DFT results

(001)-oriented orthorhombic CaAgAsO$_{4}$ surface (No. 62); r2SCAN (remark: may be polar); surface energy 0.84 J/m^2
(10$\bar{1}$0)-oriented 4H-InAs surface; r2SCAN+rVV10; surface energy 0.75 J/m^2; vs experiment: InAs (F-43m): surface energy = 0.43 J/m² (single crystal, (110) face, indentation)